Simulation summary

* Ti2N2O (I4/mmm): vdW-DF3-opt1 polycrystalline shear modulus in the Voigt-Reuss-Hill approximation 40.82 GPa, Hill-averaged Young's modulus 113.8 GPa, elastic stiffness constant C11 214.6 GPa, elastic stiffness constant C12 189.8 GPa, elastic stiffness constant C13 136.6 GPa
* AlB3N4 (P-4m2), under biaxial strain of +1.2% in the (001) plane: SG4 computed E_g 3.13 eV
* TiWSiGe3 (C2): DFT-HSE06 mean density of states in a window of roughly ±0.4 eV centred on E_F 0.256 states/eV per atom
* LiThNTe (R-3m): PET-MAD-S 1.6 (machine-learned potential) B_0 62 GPa
* wurtzite AlP (P63mc), P = 1.5 GPa: r2SCAN0 computed direct gap E_g,dir 4.297 eV; vs experiment: AlP (F-43m) at ambient pressure: smallest direct gap 3.6 eV (298 K)
* SnCuLa3Se7 (P63), under biaxial strain of -1.2% in the (0001) plane: DFT-PBEsol (remark: doubtful) direction-averaged optical dielectric constant 9.839, orientationally averaged refractive index in the long-wavelength limit 3.137
* SeOF2 (P21/m), P = 1 GPa: HSE06+D3 computed direct gap E_g,dir 5.691 eV
* In3BN2SbP (Cm): DFT-r2SCAN average first-shell bond length around the B site 1.521 angstrom
* CuYSTe (R-3m): BEEF-vdW effective mass of electrons 0.60 m_0
* ZnBeS2 (Pmn21): DFT (LDA) total-energy difference E − E_P-4m2 -6.79 meV atom⁻¹
* TiNb2Ir9 (P-3m1): MS1 (remark: doubtful: it includes the strain energy of another functional's geometry) TiIr3–NbIr3 mixing energy (Pm-3m endmembers as reference) -12.57 meV atom⁻¹
* SnCuBa (P-6m2): DFT-HSE06 cell volume per atom 30.7 Å³/atom
* MgRuCuSi (F-43m): DFT-r2SCAN cell volume per atom 13.1 Å³/atom
* Cu2ZnPbSe4 (I-4), at 6 GPa: DFT-PBEsol mean density of states in a window of roughly ±0.2 eV centred on E_F 0.235 states/eV per atom
* Cu3YLa2O6 (C2/m): DFT-PBEsol B_0 115 GPa
* LaFe2Ge2 (I4/mmm), +1.6% uniaxial strain along [100]: TASK mean density of states in a window of roughly ±0.2 eV centred on E_F 0.623 states/eV per atom